DFT results

## Ca3Ni2 (space group Cmmm)
DFT (r2SCAN) results
compression modulus: 33 GPa

## rhombohedral Pt6Ga8Si (space group R-3)
DFT (r2SCAN) results
compression modulus: 155 GPa

## rhombohedral CdGaSbS (space group R3m)
r2SCAN+rVV10 results
compression modulus: 58 GPa

## monoclinic AgIrF5 (space group C2/c)
DFT (r2SCAN) results
compression modulus: 31 GPa

## trigonal Ti9C2N4 (space group P-3c1)
DFT (r2SCAN) results
compression modulus: 230 GPa

## RhNbO4 (space group Cmmm)
DFT (r2SCAN) results
compression modulus: 248 GPa

## MgAg5 (space group R32)
DFT (r2SCAN) results
compression modulus: 93 GPa

## trigonal La3SbSe2 (space group P-3m1)
r2SCAN+rVV10 results
compression modulus: 68 GPa

## hexagonal Pd2Zn3In (space group P6/mmm)
DFT (r2SCAN) results
compression modulus: 116 GPa

## tetragonal Ca2Pt3AuGe4 (space group P-4m2)
DFT (r2SCAN) results
compression modulus: 113 GPa

## Sr6Cu(CN2)2N3 (space group P21/c)
DFT (r2SCAN) results
compression modulus: 63 GPa

## CsVO3 (space group Pbcm)
DFT (r2SCAN) results
compression modulus: 24 GPa
expt.: bulk modulus = 62.9 GPa (single crystal, linear P-V fit, diamond-anvil single-crystal XRD)